First-principles data

[PBEsol] LaCu2Ni3 (P6/mmm): lowest ω_opt(Γ) (< 0 if imaginary) = 53.25 cm⁻¹
[r2SCAN] CoTi5 (Cmmm): lowest ω_opt(Γ) (< 0 if imaginary) = 69.49 cm⁻¹
[MACE-MPA-0 (machine-learned potential)] Ni2PtSi2 (P4/mbm): lowest ω_opt(Γ) (< 0 if imaginary) = 33.44 cm⁻¹
[r2SCAN] ordered Rb0.5K0.5AuSe0.5S0.5 (Amm2): lowest ω_opt(Γ) (< 0 if imaginary) = 28.01 cm⁻¹, mean electronic dielectric constant ε_∞ = 4.349, long-wavelength refractive index n_∞ averaged over polarisation directions = 2.085
[PET-OMAD-S (machine-learned potential)] Ba3La (Pmm2): lowest ω_opt(Γ) (< 0 if imaginary) = 28.50 cm⁻¹
[r2SCAN] AuPtBa2 (Amm2), pressurized to 6 GPa: lowest ω_opt(Γ) (< 0 if imaginary) = 55.55 cm⁻¹
[MACE-MPA-0 (machine-learned potential)] Sn2Mn2S3Te (Pm): lowest ω_opt(Γ) (< 0 if imaginary) = 34.85 cm⁻¹
[PBEsol] AcLi2NaP2 (P-3m1), -4.5% equibiaxial strain in (0001), other strain components zero: lowest ω_opt(Γ) (< 0 if imaginary) = 113.7 cm⁻¹
[HISS] ZrMo2N (Cmmm), with the lattice vectors of Hf2ZrN: lowest ω_opt(Γ) (< 0 if imaginary) = -75.05 cm⁻¹
[WC] FeNaS3 (R-3), (0001) biaxial strain, ε = +2%: lowest ω_opt(Γ) (< 0 if imaginary) = 59.33 cm⁻¹
[HSE06+D3] XeF2 (I4/mmm): lowest ω_opt(Γ) (< 0 if imaginary) = 101.2 cm⁻¹
[rVV10] ordered Mg0.5Zn0.5I1.5Br0.5 (P1): lowest ω_opt(Γ) (< 0 if imaginary) = 39.37 cm⁻¹